Formula, Symmetry, Case, Theory, Remark, ω_max(Γ) [cm^-1]
rhombohedral ordered MgS0.5Se0.5, R-3m, -0.5% biaxial strain in the (0001) plane, PET-OMAD-S+D3(BJ) (machine-learned potential), without LO-TO splitting, 354
orthorhombic CoB, Pnma, +1.6% biaxial strain in the (001) plane, r2SCAN meta-GGA, without LO-TO splitting, 697
Bi4P2S3, P-3m1, -, r2SCAN+D3(BJ), without LO-TO splitting, 277
omega-Fe, P6/mmm, -, HSE06 hybrid DFT, without LO-TO splitting, 242
trigonal AlInWO6, P312, -1% biaxial strain in the (10-10) plane, GGA-PBEsol, without LO-TO splitting, 844
tetragonal LaAg2Al2, I4/mmm, -, HSE06 hybrid DFT, without LO-TO splitting, 339
hexagonal Hf2N2Se, P63/mmc, -, GGA-PBEsol, without LO-TO splitting, 624
anti-NiAs-type NbN, -, -1.6% uniaxial strain along [0001], r2SCAN meta-GGA, without LO-TO splitting, 681
Cd4SnSSe4, R3m, -, PET-MAD-S 1.6 (machine-learned potential), without LO-TO splitting, 219
PtNi3O6, R3, +2% biaxial strain in the (0001) plane, r2SCAN meta-GGA, without LO-TO splitting, 618
rhombohedral Hf2V3Pt, R-3m, -0.75% uniaxial strain along [0001], HSE06 hybrid DFT, without LO-TO splitting, 327
rhombohedral ScTiP2, R-3m, at 15 GPa, MACE-MPA-0 (machine-learned potential), without LO-TO splitting, 406